## CuGa2AsS2 (space group I-4m2)
r2SCAN results
heat of formation: -0.60 eV/atom

## CsRbLi4P2 (space group Pmm2)
r2SCAN results
heat of formation: -0.65 eV/atom

## MoRu5Al4 (space group P4/mmm)
HSE06 results
remark: doubtful: it includes the strain energy of another functional's geometry
heat of formation: -0.69 eV/atom

## VW3N4 (space group Amm2)
PBEsol results
heat of formation: -0.61 eV/atom

## YPt3P (space group I4mm)
MACE-MPA-0 (machine-learned potential) results
heat of formation: -1.01 eV/atom

## Ga2InNSb2 (space group Imm2)
HSE06 results
heat of formation: -0.07 eV/atom

## MgTiIrPt (space group I-4m2)
LDA results
remark: doubtful: it includes the strain energy of another functional's geometry
heat of formation: -0.81 eV/atom

## YLuAgO2 (space group I4mm)
r2SCAN results
heat of formation: -2.64 eV/atom

## TaMo5Pt2 (space group P-4m2)
r2SCAN results
heat of formation: -0.18 eV/atom

## ZnIn2Se4 (space group Fd-3m)
HSE06 results
heat of formation: -0.68 eV/atom

## Y3Ag4InTe8 (space group C2/m)
r2SCAN results
remark: doubtful: it includes the strain energy of another functional's geometry
heat of formation: -0.77 eV/atom

## WNi3Mg2 (space group P4/mmm)
LDA results
heat of formation: -0.09 eV/atom

## RaSrSTe (space group R3m)
rVV10 results
heat of formation: -1.92 eV/atom

## Y2Ag2SeS3 (space group Cm)
LDA results
heat of formation: -1.41 eV/atom

## KAgSO4 (space group I-4)
r2SCAN results
heat of formation: -1.49 eV/atom

## In4AlPAs4 (space group R3m)
LDA results
heat of formation: -0.24 eV/atom